| Formula | System | Method | Remark | Cd 3d core-level shift (CLS) referenced to the ideal bulk crystal [eV] |
|---|---|---|---|---|
| sphalerite-type cadmium telluride | point defect H_i, charge -1, atom: Cd with 1 H at 1.95 Å, 4 Te at 2.84 to 3.33 Å and 1 Cd at 3.35 Å, 2.0 Å from the defect | HSE06 ΔSCF on r²SCAN geometries | such values missed their lab check, which had only other elements | -0.63 |